Computed values

Within DFT (r2SCAN), tetragonal Ag<sub>4</sub>Cu<sub>5</sub> (I4/mmm, tetragonal) is found to have a density of states within about 0.4 eV of the Fermi energy of 0.267 states/eV per atom. tetragonal NSc<sub>8</sub>Se<sub>7</sub> (I4/mmm, tetragonal) (far configuration) was studied in DFT (PBEsol), where its density of states within about 0.4 eV of the Fermi energy equals 0.550 states/eV per atom. hexagonal PSn<sub>3</sub>Zr<sub>5</sub> (P6<sub>3</sub>/mcm, hexagonal) was studied in r2SCAN+rVV10, where its density of states within about 0.4 eV of the Fermi energy equals 0.480 states/eV per atom. Bi<sub>Sn</sub> (next to 2 Ag, 6 Cu and 4 Ni) in monoclinic AgCu<sub>4</sub>Ni<sub>4</sub>Sn<sub>3</sub> (Cm, monoclinic) (sublattice concentration 1/9) was studied in optPBE-vdW, where its density of states within about 0.4 eV of the Fermi energy equals 0.531 states/eV per atom. Within hybrid DFT (HSE06), Si substituting for Al (12-fold site) in TiPtAl5 (P4/mmm) (1 in 20) is found to have a density of states within about 0.4 eV of the Fermi energy of 0.370 states/eV per atom. Within r2SCAN+D3(BJ)-ATM+SOC, neutral Sb<sub>Bi</sub> in cubic BiPtSb (P2<sub>1</sub>3, cubic) (24 atoms/cell) is found to have a density of states within about 0.4 eV of the Fermi energy of 0.247 states/eV per atom. Within vdW-DF-cx, Ag<sub>Pd</sub> in hexagonal Pd<sub>2</sub>Sn<sub>3</sub> (P6<sub>3</sub>/mmc, hexagonal) (sublattice concentration 1/12) is found to have a density of states within about 0.4 eV of the Fermi energy of 0.367 states/eV per atom. Within DFT (r2SCAN), Ga<sub>Sn</sub> (next to 8 In and 4 Sn) in tetragonal In<sub>4</sub>Sn<sub>5</sub> (I4/mmm, tetragonal) (sublattice concentration 1/15) (remark: doubtful) is found to have a density of states within about 0.4 eV of the Fermi energy of 0.443 states/eV per atom. Na<sub>Au</sub> in A15 AuTa<sub>3</sub> (sublattice concentration 1/8) was studied in r2SCAN+SOC, where its density of states within about 0.4 eV of the Fermi energy equals 0.998 states/eV per atom. Within hybrid DFT (HSE06), neutral V<sub>Sb</sub> (site 2 of 3) in tetragonal CaPd<sub>3</sub>Sb<sub>4</sub>Sr<sub>2</sub> (P-4m2, tetragonal) (30 atoms/cell) is found to have a density of states within about 0.4 eV of the Fermi energy of 0.338 states/eV per atom. Within DFT (r2SCAN), neutral V<sub>In</sub> (site 3 of 3) in tetragonal In<sub>8</sub>RhSc<sub>2</sub> (P4/mmm, tetragonal) (33 atoms/cell) is found to have a density of states within about 0.4 eV of the Fermi energy of 0.377 states/eV per atom. Within hybrid DFT (HSE06), Sn substituting for In (site 2 of 2) in In3AlAs4 (R-3m) (1 in 12) is found to have a density of states within about 0.4 eV of the Fermi energy of 0.380 states/eV per atom. Within DFT (r2SCAN), a neutral Al vacancy in LaNi2Al3 (P6/mmm) (36-atom cell) is found to have a density of states within about 0.4 eV of the Fermi energy of 0.637 states/eV per atom. Within HSE12s, Hf<sub>Ta</sub> in tetragonal SiTa<sub>2</sub> (I4/mcm, tetragonal) (sublattice concentration 1/16) is found to have a density of states within about 0.4 eV of the Fermi energy of 0.436 states/eV per atom. hexagonal OZr was studied in hybrid DFT (HSE06), where its density of states within about 0.4 eV of the Fermi energy equals 0.025 states/eV per atom. Within hybrid DFT (HSE06), B<sub>O</sub> in monoclinic AlLa<sub>2</sub>OSr (P2/m, monoclinic) (sublattice concentration 1/6) is found to have a density of states within about 0.4 eV of the Fermi energy of 0.370 states/eV per atom.